Q: What does HSE06 on r2SCAN geometries give for an O atom (bonded to 3 In and 1 Zn; 3.88 Å from the defect) at an O vacancy holding two H (charge +2; as one H on metal and a hydroxyl; the missing O was bonded to 4 In and 1 Zn; nearest metals Zn at 2.0 Å, In at 2.3 Å, In at 2.6 Å, In at 2.7 Å and In at 2.8 Å) in a-In-Zn-O (cation ratio In:Zn = 5:1) (remark: such values missed their lab check; a learned potential made the glass)?
A: The quadrupole coupling C_Q of ¹⁷O is -1.66 MHz.